DFT results

When copper carbodiimide (space group No. 166) (ε = -4.5% along [0001], all other strain components zero) is calculated with TM, the N(E) within ~0.2 eV of E_F is 0.459 states/eV per atom, the mean magnitude of the group velocity on the Fermi surface is 4.089 10⁵ m/s, the E_strain is 26.54 meV atom⁻¹ and the axial stress under uniaxial loading (tensile positive) is -18.95 GPa.
We ran rMS-RPBEl on dititanium oxide (space group No. 136) and found that its N(E) within ~0.2 eV of E_F is 0.629 states/eV per atom.
We ran r2SCAN+D3(BJ)-ATM on Sr2RuZnO6 (space group No. 87) and found that its N(E) within ~0.2 eV of E_F is 0.410 states/eV per atom, its spin polarisation in the vicinity of the Fermi level is 100 % and its largest atomic spin magnetic moment is 1.205 μB.
When silver antimony telluride (space group No. 38) (constrained to the AuSbTe2 lattice) is calculated with PBEsol, the N(E) within ~0.2 eV of E_F is 0.422 states/eV per atom and the mean magnitude of the group velocity on the Fermi surface is 6.891 10⁵ m/s.
When MoNb6Au (space group No. 38) is calculated with LDA, the N(E) within ~0.2 eV of E_F is 0.855 states/eV per atom.
When BaIrSiO6 (space group P312) (on the lattice of BaIrGeO6) is calculated with r²SCAN, the N(E) within ~0.2 eV of E_F is 0.196 states/eV per atom, the spin polarisation in the vicinity of the Fermi level is 60.11 % and the largest atomic spin magnetic moment is 1.500 μB.
When BaZrPd2Sb2 (space group No. 164) (under biaxial strain of +3% in the (0001) plane) is calculated with r²SCAN, the N(E) within ~0.2 eV of E_F is 0.523 states/eV per atom, the E_strain is 24.01 meV atom⁻¹ and the mean in-plane stress (negative in compression) is 4.845 GPa.
When UPt2Sn (space group No. 194) (under biaxial strain of +2.4% in the (0001) plane) is calculated with PBEsol, the N(E) within ~0.2 eV of E_F is 1.574 states/eV per atom, the spin polarisation in the vicinity of the Fermi level is 39.48 %, the largest atomic spin magnetic moment is 1.134 μB, the E_strain is 9.858 meV atom⁻¹ and the mean in-plane stress (negative in compression) is 3.217 GPa.
When Pd3Co5 (space group No. 25) is calculated with PBEsol, the N(E) within ~0.2 eV of E_F is 0.867 states/eV per atom, the spin polarisation in the vicinity of the Fermi level is -68.76 % and the largest atomic spin magnetic moment is 1.862 μB.
When Ta3Sn (space group No. 223) (uniaxial [111] strain of +3%) is calculated with LAK, the N(E) within ~0.2 eV of E_F is 0.929 states/eV per atom.
When DyCuPb (space group No. 216) is calculated with HSE06, the N(E) within ~0.2 eV of E_F is 2.245 states/eV per atom, the spin polarisation in the vicinity of the Fermi level is -94.61 % and the largest atomic spin magnetic moment is 4.970 μB.
We ran mBEEF on Nb4W2Mo3 (space group No. 164) (+1% biaxial strain in (0001), no Poisson relaxation) (remark: doubtful) and found that its N(E) within ~0.2 eV of E_F is 0.573 states/eV per atom.
We ran mBEEF on Ti6SnBi2 (space group P-62m) (on the lattice of Zr6SnBi2) and found that its N(E) within ~0.2 eV of E_F is 1.024 states/eV per atom.
When Hg2Al2SeTe3 (space group No. 5) is calculated with HSE06, the N(E) within ~0.2 eV of E_F is 0.322 states/eV per atom.
When NiAs-type niobium monosulfide (space group No. 194) (P = 7.5 GPa) is calculated with BLYP, the N(E) within ~0.2 eV of E_F is 0.724 states/eV per atom and the mean magnitude of the group velocity on the Fermi surface is 4.842 10⁵ m/s.
When Ti2NbGe2 (space group P4/mbm) is calculated with PBEsol, the N(E) within ~0.2 eV of E_F is 0.494 states/eV per atom, the arithmetic mean of the Voigt and Reuss shear moduli is 96.19 GPa, the Young's modulus (Voigt–Reuss–Hill average) is 240.3 GPa, the C11 is 298.7 GPa, the C12 is 118.7 GPa and the C13 is 98.91 GPa.
When TaCrSi3C5 (space group No. 156) is calculated with PBEsol, the N(E) within ~0.2 eV of E_F is 0.295 states/eV per atom, the spin polarisation in the vicinity of the Fermi level is 53.06 % and the largest atomic spin magnetic moment is 1.493 μB.
When TiCo3B2 (space group No. 191) is calculated with PBEsol+SOC, the N(E) within ~0.2 eV of E_F is 0.612 states/eV per atom, the largest atomic spin magnetic moment is 0.055 μB and the largest absolute orbital contribution to an atom's magnetic moment is 0.000 μB.
When Hf2Co6C (space group No. 225) is calculated with vdW-DF-cx, the N(E) within ~0.2 eV of E_F is 0.748 states/eV per atom, the spin polarisation in the vicinity of the Fermi level is -7.79 % and the largest atomic spin magnetic moment is 0.247 μB.
When Rh2Al2Sn (space group P-3m1) (on the lattice of Rh2In2Sn) is calculated with LDA (VWN), the N(E) within ~0.2 eV of E_F is 0.498 states/eV per atom.
When Pd7PbP2 (space group No. 139) is calculated with r²SCAN (remark: doubtful), the N(E) within ~0.2 eV of E_F is 0.405 states/eV per atom.
When TaTi2SiC4 (space group No. 156) (under biaxial strain of -1.5% in the (10-10) plane) is calculated with HISS, the N(E) within ~0.2 eV of E_F is 0.179 states/eV per atom, the E_strain is 6.416 meV atom⁻¹ and the mean in-plane stress (negative in compression) is -5.532 GPa.
When Mg6SnAl (space group No. 123) (+1.5% biaxial strain in (100), no Poisson relaxation) is calculated with vdW-DF2, the N(E) within ~0.2 eV of E_F is 0.445 states/eV per atom, the E_strain is 2.537 meV atom⁻¹ and the mean in-plane stress (negative in compression) is 1.185 GPa.
We ran HSE06 on Ru3Ni3Ge2Si2 (space group No. 8) and found that its N(E) within ~0.2 eV of E_F is 0.349 states/eV per atom.
When plutonium disilicide (space group No. 191) is calculated with HISS (remark: not the ground state), the N(E) within ~0.2 eV of E_F is 0.558 states/eV per atom, the spin polarisation in the vicinity of the Fermi level is 3.75 % and the largest atomic spin magnetic moment is 4.737 μB.
We ran EV93 on TaW3 (space group No. 71) (under biaxial strain of +3% in the (100) plane) and found that its N(E) within ~0.2 eV of E_F is 0.413 states/eV per atom and its mean magnitude of the group velocity on the Fermi surface is 6.776 10⁵ m/s.
When HfSiC2 (space group No. 25) is calculated with LDA, the N(E) within ~0.2 eV of E_F is 0.377 states/eV per atom and the mean magnitude of the group velocity on the Fermi surface is 5.832 10⁵ m/s.
We ran rMS-RPBEl on FePt6Hg (space group P4/mmm) and found that its N(E) within ~0.2 eV of E_F is 0.772 states/eV per atom, its spin polarisation in the vicinity of the Fermi level is 4.55 % and its largest atomic spin magnetic moment is 3.421 μB.
When SrCaIrPtSn4 (space group No. 38) (under biaxial strain of +0.5% in the (001) plane) is calculated with BEEF-vdW, the N(E) within ~0.2 eV of E_F is 0.406 states/eV per atom.
When NbRhCoCu (space group No. 216) is calculated with PBEsol+SOC, the N(E) within ~0.2 eV of E_F is 0.337 states/eV per atom.
When V2ReAl (space group P42/mmc) is calculated with r²SCAN, the N(E) within ~0.2 eV of E_F is 0.479 states/eV per atom.
We ran PBEsol on Co3Fe2Pt (space group P3m1) and found that its N(E) within ~0.2 eV of E_F is 1.052 states/eV per atom, its spin polarisation in the vicinity of the Fermi level is -65.08 %, its arithmetic mean of the Voigt and Reuss shear moduli is 62.61 GPa, its Young's modulus (Voigt–Reuss–Hill average) is 172.0 GPa, its C11 is 363.8 GPa and its C12 is 153.1 GPa.